| Formula | Space group | Case | Theory | Remark | Highest phonon wavenumber at q = 0 (without LO–TO splitting) [cm-1] |
|---|---|---|---|---|---|
| Cr2MnZr | No. 216 | on the lattice of TiCr2Mn | BEEF-vdW | without LO-TO splitting | 305 |
| FeNi2Ag | R-3m | - | DFT (PBEsol) | without LO-TO splitting | 305 |
| Cl6GeNa2Sn | No. 146 | -1% uniaxial strain along [1-100] | DFT (PBEsol) | without LO-TO splitting | 267 |
| S2SnSr | No. 11 | - | PET-OMAD-S (machine-learned potential) | without LO-TO splitting | 238 |